1. melt-quenched amorphous InGaZnO₄ (quench rate 3 K/ps), O atom (bonded to 1 In, 1 Ga and 1 Zn; 3.80 Å from the defect) at interstitial H (charge -1; as a hydroxyl; nearest metals Zn at 2.5 Å, Zn at 2.6 Å, Ga at 2.7 Å, Zn at 2.8 Å and Ga at 3.2 Å): r2SCAN meta-GGA (remark: such values missed their lab check; a learned potential made the glass; metals trap two of the electrons, and in HSE06 such forms are almost never as stable as charge +1; includes a lasting rearrangement of the glass) ¹⁷O QCC (C_Q) 4.47 MHz, EFG asymmetry parameter η 0.25
2. amorphous In-Ga-Zn oxide (In:Ga:Zn = 2:2:1), O atom (bonded to 4 In at 2.07 to 2.32 Å), defect-free, quenched sample 4: r2SCAN meta-GGA (remark: such values missed their lab check; a learned potential made the glass) ¹⁷O QCC (C_Q) 3.15 MHz, EFG asymmetry parameter η 0.56
3. amorphous In-Ga-Zn-O (In:Ga:Zn = 1:3:2), O atom (bonded to 2 Ga and 1 Zn at 1.84 to 2.00 Å), defect-free, quenched sample 3: r²SCAN with semicore states (remark: such values missed their lab check; a learned potential made the glass) ¹⁷O QCC (C_Q) 4.55 MHz
4. amorphous In-Ga-Zn-O (In:Ga:Zn = 2:1:2), O atom (bonded to 2 In and 2 Zn; 3.37 Å from the defect) at interstitial H (charge -1; as H on metal; nearest metals Zn at 1.6 Å, Ga at 1.8 Å, In at 3.0 Å, Zn at 3.5 Å and In at 3.5 Å): r2SCAN meta-GGA (remark: such values missed their lab check; a learned potential made the glass; usually not the lowest form at this charge; includes a lasting rearrangement of the glass) ¹⁷O QCC (C_Q) 2.01 MHz, EFG asymmetry parameter η 0.84
5. amorphous In-Ga-Zn-O (In:Ga:Zn = 3:1:1), O atom (bonded to 2 In, 1 Ga and 1 Zn; 3.92 Å from the defect) at an O vacancy holding one H (charge -1; as H on metal; the missing O was bonded to 3 In; nearest metals In at 1.8 Å, In at 1.9 Å, In at 2.1 Å, Ga at 3.5 Å and In at 3.7 Å): r2SCAN meta-GGA (remark: such values missed their lab check; a learned potential made the glass; it may ionize in a larger cell; metals trap two of the electrons, and in HSE06 such forms are almost never as stable as charge +1; the sign means little, as η is near 1) ¹⁷O QCC (C_Q) -1.79 MHz, EFG asymmetry parameter η 0.98
6. amorphous In₂O₃ (a-In₂O₃), O atom (bonded to 3 In; 2.37 Å from the defect) at an O vacancy holding two H (charge 0; as two H on metals; the missing O was bonded to 4 In; nearest metals In at 2.0 Å, In at 2.1 Å, In at 2.9 Å, In at 3.2 Å and In at 3.6 Å): HSE06 on r²SCAN geometries (remark: such values missed their lab check; a learned potential made the glass; the structure isn't a minimum in HSE06) ¹⁷O QCC (C_Q) 4.33 MHz
7. amorphous In-Ga-Zn-O (In:Ga:Zn = 2:1:3), O atom (bonded to 1 In and 3 Zn; 3.18 Å from the defect) at an O vacancy (charge 0; the missing O was bonded to 1 In, 1 Ga and 2 Zn; nearest metals Ga at 1.7 Å, In at 1.9 Å, Zn at 2.0 Å, Zn at 2.6 Å and Ga at 2.8 Å): LAK on r²SCAN geometries (remark: such values missed their lab check; a learned potential made the glass; it may ionize in a larger cell) ¹⁷O QCC (C_Q) 2.77 MHz
8. amorphous ternary oxide containing indium and zinc in a mole ratio of 1 to 1, O atom (bonded to 1 In and 3 Zn; 3.38 Å from the defect) at an O vacancy (charge +2; the missing O was bonded to 3 In; nearest metals In at 1.9 Å, In at 2.1 Å, In at 2.6 Å, Zn at 2.9 Å and Zn at 3.3 Å): r2SCAN meta-GGA (remark: such values missed their lab check; a learned potential made the glass) ¹⁷O QCC (C_Q) -2.15 MHz, EFG asymmetry parameter η 0.65
9. amorphous In-Ga-Zn-O (In:Ga:Zn = 5:1:3), O atom (bonded to 1 In, 1 Ga and 1 Zn at 1.84 to 2.18 Å), defect-free, quenched sample 4: HSE06 on r²SCAN geometries (remark: such values missed their lab check; a learned potential made the glass) ¹⁷O QCC (C_Q) 5.67 MHz
10. amorphous ternary oxide containing gallium and zinc in a mole ratio of 5 to 1, O atom (bonded to 3 Ga; 3.07 Å from the defect) at an O vacancy holding one H (charge -1; as H on metal; the missing O was bonded to 2 Ga and 2 Zn; nearest metals Ga at 1.4 Å, Ga at 1.7 Å, Ga at 2.1 Å, Ga at 3.0 Å and Ga at 3.6 Å): HSE06 on r²SCAN geometries (remark: such values missed their lab check; a learned potential made the glass; metals trap two of the electrons, and in HSE06 such forms are almost never as stable as charge +1) ¹⁷O QCC (C_Q) -6.07 MHz
11. amorphous In-Ga-Zn-O (In:Ga:Zn = 1:1:2), O atom (bonded to 1 Ga and 2 Zn; 3.69 Å from the defect) at interstitial H (charge +1; as a hydroxyl; nearest metals Ga at 2.5 Å, Zn at 2.6 Å, Zn at 2.6 Å, Ga at 2.7 Å and In at 2.7 Å): HSE06 on r²SCAN geometries (remark: such values missed their lab check; a learned potential made the glass; the sign means little, as η is near 1) ¹⁷O QCC (C_Q) -4.44 MHz
12. amorphous ternary oxide containing indium and zinc in a mole ratio of 1 to 3, O atom (bonded to 2 In and 2 Zn at 2.01 to 2.14 Å), defect-free, quenched sample 2: r2SCAN meta-GGA (remark: such values missed their lab check; a learned potential made the glass) ¹⁷O QCC (C_Q) -2.22 MHz, EFG asymmetry parameter η 0.85
13. amorphous In-Ga-Zn-O (In:Ga:Zn = 3:1:2), O atom (bonded to 2 In and 2 Zn; 2.68 Å from the defect) at an O vacancy holding one H (charge -1; as H on metal; the missing O was bonded to 3 In and 1 Zn; nearest metals In at 1.7 Å, In at 2.1 Å, In at 2.5 Å, In at 2.7 Å and Zn at 3.7 Å): LAK on r²SCAN geometries (remark: such values missed their lab check; a learned potential made the glass; it may ionize in a larger cell; metals trap two of the electrons, and in HSE06 such forms are almost never as stable as charge +1) ¹⁷O QCC (C_Q) -2.93 MHz
14. amorphous ternary oxide containing gallium and zinc in a mole ratio of 2 to 1, O atom (bonded to 3 Ga; 3.06 Å from the defect) at an O vacancy (charge 0; the missing O was bonded to 3 Ga; nearest metals Ga at 1.4 Å, Ga at 1.6 Å, Ga at 2.3 Å, Zn at 3.2 Å and Ga at 3.3 Å): LAK on r²SCAN geometries (remark: such values missed their lab check; a learned potential made the glass) ¹⁷O QCC (C_Q) 6.11 MHz
15. amorphous In-Ga-Zn-O (In:Ga:Zn = 1:1:4), O atom (bonded to 2 Ga and 1 Zn; 3.82 Å from the defect) at interstitial H (charge +1; as a hydroxyl; nearest metals Zn at 2.5 Å, In at 2.6 Å, Ga at 2.7 Å, In at 2.8 Å and Zn at 2.9 Å): LAK on r²SCAN geometries (remark: such values missed their lab check; a learned potential made the glass) ¹⁷O QCC (C_Q) -4.43 MHz
16. amorphous In-Ga-Zn-O (In:Ga:Zn = 4:2:3), O atom (bonded to 1 In, 1 Ga and 1 Zn; 3.28 Å from the defect) at an O vacancy holding one H (charge -1; as H on metal; the missing O was bonded to 2 In and 1 Zn; nearest metals In at 1.7 Å, In at 2.1 Å, Zn at 2.1 Å, In at 3.4 Å and In at 3.5 Å): HSE06 on r²SCAN geometries (remark: such values missed their lab check; a learned potential made the glass; metals trap two of the electrons, and in HSE06 such forms are almost never as stable as charge +1) ¹⁷O QCC (C_Q) 4.35 MHz
17. amorphous Ga₂O₃ (a-Ga₂O₃), O atom (bonded to 3 Ga; 2.88 Å from the defect) at interstitial H (charge -1; as a hydroxyl; nearest metals Ga at 2.4 Å, Ga at 2.4 Å, Ga at 2.5 Å, Ga at 2.8 Å and Ga at 3.2 Å): HSE06 on r²SCAN geometries (remark: such values missed their lab check; a learned potential made the glass; metals trap two of the electrons, and in HSE06 such forms are almost never as stable as charge +1; includes a lasting rearrangement of the glass) ¹⁷O QCC (C_Q) 6.76 MHz
18. amorphous In-Ga-Zn oxide (In:Ga:Zn = 10:1:1), O atom (bonded to 3 In at 2.09 to 2.10 Å), defect-free, quenched sample 2: r2SCAN meta-GGA (remark: such values missed their lab check; a learned potential made the glass) ¹⁷O QCC (C_Q) 4.04 MHz, EFG asymmetry parameter η 0.43
19. amorphous ternary oxide containing indium and gallium in a mole ratio of 3 to 1, O atom (bonded to 2 In and 1 Ga; 3.88 Å from the defect) at an O vacancy (charge +2; the missing O was bonded to 2 In and 1 Ga; nearest metals In at 2.4 Å, In at 2.5 Å, Ga at 3.0 Å, In at 3.2 Å and Ga at 3.4 Å): LAK on r²SCAN geometries (remark: such values missed their lab check; a learned potential made the glass) ¹⁷O QCC (C_Q) 4.28 MHz
20. amorphous In-Ga-Zn oxide (In:Ga:Zn = 3:2:1), O atom (bonded to 3 In and 1 Ga; 3.90 Å from the defect) at an O vacancy holding two H (charge +2; as one H on metal and a hydroxyl; the missing O was bonded to 2 In, 1 Ga and 1 Zn; nearest metals Ga at 1.9 Å, Zn at 2.4 Å, In at 2.7 Å, In at 3.0 Å and In at 3.7 Å): r2SCAN meta-GGA (remark: such values missed their lab check; a learned potential made the glass) ¹⁷O QCC (C_Q) 3.19 MHz, EFG asymmetry parameter η 0.53
21. amorphous In-Ga-Zn-O (In:Ga:Zn = 2:1:1), O atom (bonded to 2 In and 1 Ga; 3.57 Å from the defect) at an O vacancy (charge +2; the missing O was bonded to 2 In and 1 Zn; nearest metals In at 2.5 Å, In at 2.5 Å, Zn at 2.6 Å, Ga at 2.7 Å and Ga at 3.4 Å): LAK on r²SCAN geometries (remark: such values missed their lab check; a learned potential made the glass) ¹⁷O QCC (C_Q) 3.79 MHz
22. amorphous ternary oxide containing indium and gallium in a mole ratio of 1 to 5, O atom (bonded to 3 Ga; 2.91 Å from the defect) at an O vacancy (charge +2; the missing O was bonded to 1 In and 2 Ga; nearest metals Ga at 2.0 Å, In at 2.4 Å, Ga at 2.5 Å, Ga at 3.4 Å and Ga at 3.7 Å): HSE06 on r²SCAN geometries (remark: such values missed their lab check; a learned potential made the glass; the structure isn't a minimum in HSE06; includes a lasting rearrangement of the glass) ¹⁷O QCC (C_Q) 6.20 MHz
23. amorphous In-Ga-Zn oxide (In:Ga:Zn = 4:1:1), O atom (bonded to 2 In and 1 Ga; 3.20 Å from the defect) at interstitial H (charge -1; as a hydroxyl; nearest metals Ga at 2.5 Å, In at 2.6 Å, In at 2.7 Å, Ga at 2.8 Å and In at 3.1 Å): r2SCAN meta-GGA (remark: such values missed their lab check; a learned potential made the glass; metals trap two of the electrons, and in HSE06 such forms are almost never as stable as charge +1; includes a lasting rearrangement of the glass) ¹⁷O QCC (C_Q) 4.50 MHz, EFG asymmetry parameter η 0.48
24. amorphous ternary oxide containing indium and gallium in a mole ratio of 1 to 1, O atom (bonded to 1 In and 2 Ga at 1.86 to 2.09 Å), defect-free, quenched sample 3: r²SCAN with semicore states (remark: such values missed their lab check; a learned potential made the glass; the sign means little, as η is near 1) ¹⁷O QCC (C_Q) -3.93 MHz
25. amorphous In-Ga-Zn-O (In:Ga:Zn = 2:3:1), O atom (bonded to 1 In and 2 Ga; 3.28 Å from the defect) at an O vacancy (charge +2; the missing O was bonded to 1 In, 2 Ga and 1 Zn; nearest metals Ga at 1.9 Å, Ga at 2.2 Å, Zn at 2.3 Å, In at 2.7 Å and Ga at 3.0 Å): HSE06 on r²SCAN geometries (remark: such values missed their lab check; a learned potential made the glass) ¹⁷O QCC (C_Q) 6.04 MHz
26. amorphous In-Ga-Zn oxide (In:Ga:Zn = 5:1:6), O atom (bonded to 1 In and 3 Zn; 3.33 Å from the defect) at an O vacancy holding one H (charge -1; as H on metal; the missing O was bonded to 1 In, 1 Ga and 1 Zn; nearest metals Ga at 1.6 Å, In at 2.2 Å, Zn at 2.9 Å, In at 3.3 Å and In at 3.5 Å): r2SCAN meta-GGA (remark: such values missed their lab check; a learned potential made the glass; it may ionize in a larger cell; metals trap two of the electrons, and in HSE06 such forms are almost never as stable as charge +1) ¹⁷O QCC (C_Q) -1.47 MHz, EFG asymmetry parameter η 0.86
27. amorphous In-Ga-Zn oxide (In:Ga:Zn = 1:4:1), O atom (bonded to 3 Ga; 2.92 Å from the defect) at interstitial H (charge +1; as a hydroxyl; nearest metals Ga at 2.5 Å, Ga at 2.5 Å, Ga at 2.7 Å, Ga at 2.7 Å and Ga at 2.8 Å): r2SCAN meta-GGA (remark: such values missed their lab check; a learned potential made the glass) ¹⁷O QCC (C_Q) 5.82 MHz, EFG asymmetry parameter η 0.24
28. amorphous ternary oxide containing indium and zinc in a mole ratio of 1 to 5, O atom (bonded to 4 Zn; 3.93 Å from the defect) at interstitial H (charge -1; as a hydroxyl; nearest metals Zn at 2.3 Å, Zn at 2.3 Å, Zn at 2.6 Å, Zn at 2.7 Å and Zn at 2.9 Å): HSE06 on r²SCAN geometries (remark: such values missed their lab check; a learned potential made the glass; it may ionize in a larger cell; metals trap two of the electrons, and in HSE06 such forms are almost never as stable as charge +1) ¹⁷O QCC (C_Q) -1.78 MHz
29. amorphous In-Ga-Zn-O (In:Ga:Zn = 1:2:1), O atom (bonded to 2 Ga and 1 Zn; 3.02 Å from the defect) at an O vacancy (charge +2; the missing O was bonded to 3 Ga; nearest metals Ga at 2.5 Å, Ga at 2.7 Å, Ga at 3.3 Å, Zn at 3.3 Å and Zn at 3.4 Å): LAK on r²SCAN geometries (remark: such values missed their lab check; a learned potential made the glass; includes a lasting rearrangement of the glass) ¹⁷O QCC (C_Q) -5.76 MHz
30. amorphous In-Ga-Zn-O (In:Ga:Zn = 1:3:6), O atom (bonded to 1 In, 2 Ga and 1 Zn at 1.87 to 2.42 Å), defect-free, quenched sample 4: LAK on r²SCAN geometries (remark: such values missed their lab check; a learned potential made the glass) ¹⁷O QCC (C_Q) 2.42 MHz